Calculated properties

formula	space group	functional	net spin moment [Bohr magnetons per atom]
Tl₂LaClF₄	P4/mmm	r2SCANh	0.0
V₂SiC	P6₃/mmc	DFT-r2SCAN	0.0
BaMo2O4	P2/c	r2SCAN+U	0.0
spinel AgInCr₄S₈	-	DFT-r2SCAN	0.9
Sn₂C₈(P₂O₇)	P1	r2SCAN+rVV10	0.0
SrAg₄As₂	R3̄m	DFT-PBE	0.0
Ni₂GaGe	P2₁	DFT-r2SCAN	0.0
Mg₄Pd₅	I4/mmm	DFT-r2SCAN	0.0
RbLuHf₂O₆	Ima2	r2SCAN+rVV10	0.0
SrNiN	Cmcm	r2SCAN+rVV10	0.0
BaSrI4	P-6	r2SCAN+rVV10	0.0
YFe₄As₂	Pnnm	DFT-r2SCAN	1.5